| Crystal | Symmetry | Case | Functional | Remark | Result |
|---|---|---|---|---|---|
| rhombohedral indium gallium zinc oxide | R3m | Sc atom occupying a Zn lattice site, Δμ$_i$ = 0 for all elements, relative to the elemental phases | r2SCAN with HSE06 band edges | not checked against measurements | formation energy with the Fermi level at midgap -5.97 eV; ground-state defect charge for E$_F$ − E$_V$ = E$_g$/2 1 e |
| the gas-phase ion-pair formation e⁻ + CaI → Ca⁺ + I⁻ + e⁻ | - | - | B2GP-PLYP-D3(BJ)//ωB97X-D3(BJ) | not checked against measurements | reaction threshold energy from thermochemistry at 0 K 5.96 eV |
| cubic intermetallic LiPdIn$_2$ | Fm-3m | (001) single crystal, transport along [110], fully diffuse surface scattering (p = 0) | r2SCAN + a Boltzmann size-effect model | not checked against measurements; its bulk resistivity comes from a calculation that missed its lab check | line resistivity at 295 K (5 nm CD, aspect ratio 1) 36.2 micro-ohm cm; line resistivity at 295 K (10 nm CD, aspect ratio 1) 22.6 micro-ohm cm; line resistivity at 295 K (20 nm CD, aspect ratio 1) 15.7 micro-ohm cm |
| adsorbed cyclo-CH$_2$CH$_2$CH$_2$CH$_2$CH$_2$CH$_2$CH$_2$CH$_2$ on the (111) surface of rhodium | - | - | rev-vdW-DF2 | - | longest C–C bond in the adsorbed species 1.54 Å |
| bare noncrystalline Al$_2$O$_3$ | - | HfCl4 adsorbed on a full inhibitor layer of (dimethylamino)trimethylsilane (bound by SiMe3(NMe2) → SiC4H12N* + CH3*; 0.9 per nm²), 1.11 nm² periodic slab model | optB88-vdW//r2SCAN+rVV10 | not checked against measurements; includes a rearrangement of the surface; one patch of a glass that a learned potential made | adsorption energy for molecular (undissociated) adsorption, negative if favorable -2.36 eV |
| gas-phase reaction SbMe2Ph → SbMe2 + Ph | - | - | ωB97M(2)//PBE0-D3(BJ) | not checked against measurements | bond dissociation energy at 298 K (as an enthalpy) 300.9 kJ/mol |
| c-[C(CHCH$_3$)CHCHCHCH]* + O* → c-[C(CHCH$_2$)CHCHCHCH]* + OH* on Co(0001) | - | - | harmonic transition-state theory on r2SCAN+rVV10//rev-vdW-DF2 | the same calculation in rev-vdW-DF2 missed its lab check on barriers | base-10 logarithm of the per-site forward rate constant in s⁻¹ at 200 °C and unit coverages 7.8; base-10 logarithm of the per-site forward rate constant in s⁻¹ at 300 °C and unit coverages 8.7; base-10 logarithm of the per-site forward rate constant in s⁻¹ at 400 °C and unit coverages 9.3; log10 of the reverse reaction rate per site in s⁻¹ at unit coverages and 300 °C 6.1 |
| amorphous mixed oxide of indium, gallium and zinc in the atomic proportions 1:3:2 | - | 96 O atoms, quenched, defect-free, sample ID 7 | DFT (r2SCAN) | not checked against measurements; a learned potential made the glass | site-averaged O 1s binding energy shift ΔE$_B$ without final-state effects for the 23 atoms with a first coordination shell of 2 Ga and 1 Zn, relative to the overall O average 0.00 eV; mean O 1s core-level binding-energy shift in the initial-state approximation for the 8 sites bonded to 3 Ga, with respect to the mean of all O sites 0.25 eV; site-averaged O 1s binding energy shift ΔE$_B$ without final-state effects for the 5 atoms with a first coordination shell of 1 Ga and 2 Zn, relative to the overall O average -0.20 eV; site-averaged O 1s binding energy shift ΔE$_B$ without final-state effects for the 4 atoms with a first coordination shell of 2 In and 1 Ga, relative to the overall O average -0.37 eV; site-averaged O 1s binding energy shift ΔE$_B$ without final-state effects for the 14 atoms with a first coordination shell of 1 In and 2 Ga, relative to the overall O average 0.16 eV; average O 1s binding energy of the 5 atoms bound to 1 In, 2 Ga and 1 Zn relative to that of all O atoms (initial-state approximation) 0.49 eV |
| antiparallel HfSe$_2$/ZrSe$_2$ heterobilayer with AbC AcB stacking (HfSe$_2$ on top) | - | stacking notation starts at the bottom, capitals mark anions, common in-plane lattice imposed on the layers | optB86b-vdW | not checked against measurements | potential step (top vacuum minus bottom vacuum) 119.3 mV; rigid-layer shear mode frequency 13.0 cm-1; LB mode frequency (rigid-layer approximation) 29.7 cm-1 |
| OH/NH-covered β-Si$_3$N$_4$(0001), with 6.0 OH nm⁻² and 6.0 NH nm⁻² | - | reaction O-H* + HfCp2Cl2 → O-Hf(C5H5)Cl2* + CpH (HfCp2Cl2 = dichlorobis(cyclopentadienyl)hafnium), in-plane cell area 1.50 nm², pressure of the gas 10 Pa | transition-state theory on r2SCAN+rVV10 | this method missed its lab check on sticking probabilities; the slab has a lower form; with estimated vibrations | lg(A/s⁻¹) for the forward reaction of the adsorbed reactant, T = 250 °C 12.9; log10 of the rate constant from the adsorbed state in s⁻¹ at 250 °C -2.3 |
| anatase titanium dioxide | I4$_1$/amd | Zr interstitial, in the energetically most favorable arrangement on its migration route | hybrid DFT (HSE06) | not checked against measurements | lowest of the three principal elastic dipole components, charge +4, Fermi level pinned to the VBM (positive = lattice dilation) 28.2 eV; middle of the three eigenvalues of the elastic dipole P, charge state q = +4, Fermi level pinned at the VBM, P > 0 for expansion 38.5 eV; largest eigenvalue of the defect force-dipole tensor at charge +4, with the Fermi level at the valence band edge (positive when the defect expands the lattice) 40.9 eV |
| O vacancy near the interface of orthorhombic Hf$_{0.5}$Zr$_{0.5}$O$_2$(100) on amorphous SiO$_2$ | - | 1.8 Å from interface 2 on the o-Hf$_{0.5}$Zr$_{0.5}$O$_2$ side, site with 1 Hf and 2 Zr neighbours | hybrid DFT (HSE06) | one site in one model; this method missed its lab check | vertical level above valence band of orthorhombic Hf0.5Zr0.5O2 (charge +1 to 0) 5.11 eV; Franck-Condon shift in the final state of the +1 → 0 charge transition 1.08 eV; vertical level above valence band of orthorhombic Hf0.5Zr0.5O2 (charge 0 to +1) 2.90 eV; Franck-Condon shift in the final state of the 0 → +1 charge transition 1.12 eV; configuration coordinate displacement ΔQ for the +1/0 transition 3.2 amu^½ Å |
| gaseous MoOI2 | - | name: diiodooxomolybdenum | ωB97M-V//ωB97X-D3(BJ) | - | energy of the relaxed cation relative to the cation at the neutral geometry -0.16 eV; energy change on structural relaxation of the anion after vertical electron attachment -0.13 eV |
| the reaction hfac* + HCOOH* → Hhfac* + HCOO* on Cu(111) | - | Hhfac: hexafluoroacetylacetone (enol), hfac: hexafluoroacetylacetonate | rev-vdW-DF2 | this method missed its lab check | E$_{TS}$ − E$_{IS}$, with the reactants adsorbed separately as the initial state 0.04 eV |
| amorphous mixed oxide of indium, gallium and zinc in the atomic proportions 4:2:3 | - | Zn atom (bonded to 5 O at 1.97 to 2.50 Å), quenched, defect-free, sample ID 6 | HSE06 on r2SCAN geometries | such values missed their lab check; a learned potential made the glass | ⁶⁷Zn NQCC (C_Q) 31.4 MHz |
| (111)-oriented germanium in which every top surface atom carries one H atom | - | etch step (*Ge)3GeF + F2(g) → (*Ge)2GeF2 + *GeF (F2 breaking the Ge-Ge back bond), lateral cell size: 1.25 nm² | r2SCAN+rVV10 | - | length of the new Ge-F bond in the product (shorter of two) 1.76 Å; length of the new Ge-F bond in the product (longer of two) 1.84 Å |